Calculated properties

formula, space group, functional, vibrational Helmholtz free energy at 50 K [meV/atom], vibrational Helmholtz free energy at 100 K [meV/atom], vibrational Helmholtz free energy at 200 K [meV/atom], vibrational Helmholtz free energy at 298 K [meV/atom], vibrational Helmholtz free energy at 600 K [meV/atom], vibrational Helmholtz free energy at 1000 K [meV/atom]
Cd2TeSe, "R3m, rhombohedral", r2SCAN+rVV10, 18, 10, -20, -63, -236, -526
Al5AgSe8, "P-42m, tetragonal", r2SCAN+rVV10, 37, 32, 13, -16, -146, -378
2H-MoSeS, P63mc, r2SCAN+rVV10, 46, 44, 32, 11, -94, -292
VPdCaO5, "P-1, triclinic", DFT-r2SCAN, 68, 66, 56, 39, -50, -223
KTlCl4, I41/a, r2SCAN+rVV10, 23, 15, -13, -53, -217, -495
Rb2WCl6, C2/m, r2SCAN+U+rVV10, 25, 18, -8, -45, -203, -471
YBiS3, P21/m, r2SCAN+rVV10, 32, 28, 8, -22, -157, -395
TlBS3, P21/c, DFT-r2SCAN, 52, 46, 26, -3, -129, -352
apatite-type V3Sr5O12Br, -, DFT-r2SCAN, 61, 59, 45, 23, -81, -274
Al2GeS, "I-42d, tetragonal", DFT-r2SCAN, 45, 43, 30, 8, -101, -303
MoHoO4F, "P2_1/c, monoclinic", DFT-r2SCAN, 67, 65, 54, 35, -58, -237
CrAlSe3, "Pnma, orthorhombic", DFT-r2SCAN, 37, 33, 16, -11, -137, -362
CuMg2, "Fddd, orthorhombic", DFT-r2SCAN, 34, 31, 15, -12, -136, -361
ZnMoN2, P63/mmc, DFT-r2SCAN, 70, 69, 61, 46, -34, -196
CrAl2GaS6, "C2/c, monoclinic", DFT-r2SCAN, 48, 46, 34, 13, -92, -289
Bi2FeTiO6, P1, r2SCAN+U, 55, 52, 39, 18, -85, -278
orthorhombic HfPbO3, "Pbam, orthorhombic", DFT-r2SCAN, 50, 46, 30, 5, -111, -322
CaN, "C2/m, monoclinic", DFT-r2SCAN, 59, 57, 48, 29, -65, -247
orthorhombic Mo2C, -, DFT-r2SCAN, 62, 60, 49, 31, -63, -243
ScY2Na3Se6, "C2/m, monoclinic", r2SCAN+rVV10, 27, 22, 2, -30, -172, -420
Lu5Y3O12, I212121, DFT-r2SCAN, 58, 57, 47, 29, -64, -244
PbGaO4B, "Pnma, orthorhombic", DFT-r2SCAN, 84, 82, 73, 56, -27, -189
GdSr2O4, "Pbam, orthorhombic", DFT-r2SCAN, 45, 43, 30, 7, -102, -305
α-Ga5Fe6, -, DFT-r2SCAN, 33, 30, 13, -15, -143, -372
Fe6GeSi, "P4/mmm, tetragonal", DFT-r2SCAN, 39, 37, 23, -1, -116, -328
Zr3Y4O12, "P1, triclinic", DFT-r2SCAN, 64, 62, 54, 38, -48, -217
double perovskite MoCoBa2O6, -, r2SCAN+U, 56, 54, 43, 23, -76, -263
Sr2BaSb2, "P-3m1, trigonal", r2SCAN+rVV10, 15, 7, -25, -69, -249, -547
Co3GaAl2, P4/mmm, DFT-r2SCAN, 47, 46, 36, 16, -83, -274
MoNa3Cl6, "P-31c, trigonal", r2SCAN+U+rVV10, 30, 26, 6, -25, -163, -406
Nb3S4, "P6_3/m, hexagonal", DFT-r2SCAN, 46, 44, 32, 10, -96, -295
Cs3GeF7, "P4/mbm, tetragonal", DFT-r2SCAN, 40, 34, 12, -19, -156, -396